Computed values

[r²SCAN+rVV10] ZrC(100) (Fm-3m) deposited on Cu(100) (Fm-3m), lattice match 4: work of separation = 2.24 J/m², shortest distance across = 2.08 Å, contact potential = -0.907 eV
[DFT-r2SCAN] CdIn2GeN4 (Pmn21): bulk modulus = 150 GPa
[r²SCAN+rVV10] PbClF(001) (P4/nmm) deposited on Ge(100) (Fd-3m): work of separation = 0.419 J/m², shortest distance across = 3.45 Å, interface dipole = 0.720 eV
[r²SCAN+rVV10 with HSE06 band edges] Ti(10-11) (P63/mmc) on a CaGe2O5(10-1) (P-1) substrate (remark: this method failed a lab check: a barrier's change between two metals on one substrate): electron barrier = 0.914 eV, hole barrier = 3.76 eV
[r²SCAN+rVV10 with HSE06 band edges] PdSi(011) (Pnma) on a SrGa2Te4(010) (Cccm) substrate (remark: this method failed a lab check: a barrier's change between two metals on one substrate): electron barrier = -0.00456 eV, hole barrier = 0.851 eV
[r²SCAN+rVV10] Nb(110) (Im-3m) deposited on ScAl3(110) (Pm-3m): work of separation = 3.31 J/m², shortest distance across = 2.59 Å, contact potential = 0.565 eV
[r²SCAN+rVV10 with HSE06 band edges] Sr2TiO4(110) (I4/mmm)/CuInS2(101) (I-42d): valence offset (film less substrate) = -2.18 eV, conduction offset (film less substrate) = 0.167 eV
[HSE06 + SOC] InAs1−xPx (x = 0.4375)/In0.9375Ga0.0625As0.6875P0.3125 grown on InP(001): electron barrier from the first layer into the second = -0.0548 eV, hole barrier from the first layer into the second = -0.0589 eV, calculated first layer's gap = 0.767 eV, calculated second layer's gap = 0.653 eV
[r²SCAN+rVV10 with HSE06 band edges] WSi2(110) (I4/mmm) on a BaTiO3(11-20) (R3m) substrate (remark: this method failed a lab check: a barrier's change between two metals on one substrate): electron barrier = 0.261 eV, hole barrier = 3.41 eV
[r²SCAN+rVV10 with HSE06 band edges] Au(111) (Fm-3m) on an Y6WO12(10-11) (R-3) substrate (remark: this method failed a lab check: a barrier's change between two metals on one substrate): electron barrier = 1.46 eV, hole barrier = 2.96 eV
[r²SCAN+rVV10] TbMg(100) (Pm-3m) deposited on NiSi(001) (Pnma): work of separation = 3.58 J/m², shortest distance across = 2.66 Å, contact potential = -1.88 eV
[r²SCAN+rVV10] CuScS2(11-20) (P3m1) deposited on TiO2(110) (P42/mnm): work of separation = 1.14 J/m², shortest distance across = 2.06 Å, interface dipole = -0.0110 eV
[r²SCAN+rVV10 with HSE06 band edges] monolayer GaS stacked on monolayer HfNI: electron barrier from the lower sheet into the upper = 0.329 eV
[r²SCAN+rVV10] Er2O2Se(0001) (P-3m1) deposited on CuGaSe2(101) (I-42d): work of separation = 0.640 J/m², shortest distance across = 1.86 Å, interface dipole = -1.14 eV
[DFT-HSE06] Cs2ZrO3 (caesium zirconate) (Cmcm, orthorhombic): calculated least direct gap = 5.40 eV
[DFT-r2SCAN] Ta3Al2C (P4132): density = 11.50 g/cm³, energy above competing phases = -3 meV/atom, cohesive energy = 6.97 eV/atom, states at Fermi level = 0.28 per eV per atom